Calculated properties

Crystal	System	Functional	Remark	Result
O-vacancy defect in amorphous InGaZnO4	168-atom model no. 8, EF = E_CBM, chemical potential from ½O2	HISS	a learned potential made the glass; not checked against measurements	formation energy E^f[X^q] of the lowest-energy site, q = +2 2.83 eV
interstitial H in amorphous In-Al-Zn oxide (In:Al:Zn = 3:1:2)	154-atom sample no. 2, Fermi level at the conduction band minimum, against ½H2	HSE06	a learned potential made the glass; not checked against measurements	formation energy E^f[X^q] of the lowest-energy site, q = +1 -1.25 eV; formation energy at the most stable site in charge state -1 (hydride only at charge -1) 0.62 eV